* Pb2BrClF2 (#99): r2SCAN+rVV10 net magnetic moment 0.00 μB/atom
* Y3Cu4W8AsO32 (C2), no spin: HSE06 volume 12.3 Å³/atom